Computed values

At the DD-r2SCAN level, the Mg_Ga-V_Ga associate in wurtzite GaN (net spin 2 μB at charge -2 and 1 μB at charge -3) (remark: the pair isn't bound at some charges) shows a ΔQ (-2/-3) of 1.74 amu^½ Å and a max. atomic displacement, -2/-3 of 0.12 Å.
At the r2SCAN+rVV10 on rev-vdW-DF2 geometries level, an ordered monolayer of the phosphonic acid C7H9O3P (R-PO(OH)2 → RPO3H* + ½ H2, R = benzyl) on bare Ta(110) (3.72 molecules per nm², 2 per cell) (remark: not checked against measurements) shows an energy change per molecule on reaction of the gas with the uncoated surface (negative if energy is released) of -3.82 eV and a work function of the surface without the monolayer of 5.00 eV.
At the ωB97M-V/SMD//B3LYP-D4 with 12 explicit outer waters level, the 2-electron reduction of aqueous [PtCl2(OH)4]²⁻, with uptake of 2 H⁺, to [PtCl2(OH)2]²⁻ and 2 H2O (remark: the method's mean absolute error on like measurements is 0.19 V) shows a standard half-cell reduction potential versus SHE of 1.01 V.
According to PBEsol, calcium and germanium co-doped GaN, hexagonal BN-like polymorph with planarity enforced, 4.17% and 4.17% of cation sites respectively (stress-free, one quasi-random Ga44Ca2Ge2N48 cell) (remark: not checked against measurements) has an E − E_wz of 438.3 meV per formula unit.